First-principles data

DFT (PBEsol) gives hexagonal HCoOCl (112̄0) (P6₃mc) (film 8.2 angstroms in thickness) an ionization potential of 5.4 eV.

PET-OMat-S (machine-learned potential) gives the (010) surface of K2PbSSe (P21/m) (10.8 Å film) a surface energy of 0.2 J/m².